Computed values

We ran r2SCAN+rVV10 with HSE06 band edges on Fm-3m CaF2(111) on Fm-3m AgCl(111) and found that its valence band discontinuity ΔE_v (positive if higher in CaF2) is -2.95 eV and its conduction band discontinuity ΔE_c (positive if higher in CaF2) is 4.18 eV.

We ran r2SCAN+rVV10 with HSE06 band edges on F-43m ZnSe(110) on Pm-3m SrTiO3(100), fit 3 and found that its valence band discontinuity ΔE_v (positive if higher in ZnSe) is 0.845 eV and its conduction band discontinuity ΔE_c (positive if higher in ZnSe) is -0.149 eV.

When B1 LiF (100)/orthorhombic Ba2PdF6 (100) is calculated with r2SCAN+rVV10 with HSE06 band edges, the valence band discontinuity ΔE_v (positive if higher in LiF) is -1.62 eV and the conduction band discontinuity ΔE_c (positive if higher in LiF) is 6.20 eV.

When P42/mnm NiF2(100) on I41/amd TiO2(101) is calculated with r2SCAN+rVV10 with HSE06 band edges, the valence band discontinuity ΔE_v (positive if higher in NiF2) is -0.333 eV and the conduction band discontinuity ΔE_c (positive if higher in NiF2) is 2.06 eV.

When hexagonal GaN (11-20)/columbite-type CaNb2O6 (100) is calculated with r2SCAN+rVV10 with HSE06 band edges, the valence band discontinuity ΔE_v (positive if higher in GaN) is 1.24 eV and the conduction band discontinuity ΔE_c (positive if higher in GaN) is -0.845 eV.

We ran r2SCAN+rVV10 with HSE06 band edges on cubic LiCl (100)/tetragonal Ca2ZnN2 (001) and found that its valence band discontinuity ΔE_v (positive if higher in LiCl) is -2.78 eV and its conduction band discontinuity ΔE_c (positive if higher in LiCl) is 3.51 eV.

When hexagonal MoS2 (0001)/rhombohedral Ga2O3 (0001) is calculated with r2SCAN+rVV10 with HSE06 band edges, the valence band discontinuity ΔE_v (positive if higher in MoS2) is 1.49 eV and the conduction band discontinuity ΔE_c (positive if higher in MoS2) is -1.70 eV.

When I41/amd TiO2(112) on F-43m GaAs(110) is calculated with r2SCAN+rVV10 with HSE06 band edges, the valence band discontinuity ΔE_v (positive if higher in TiO2) is -3.42 eV and the conduction band discontinuity ΔE_c (positive if higher in TiO2) is -1.13 eV.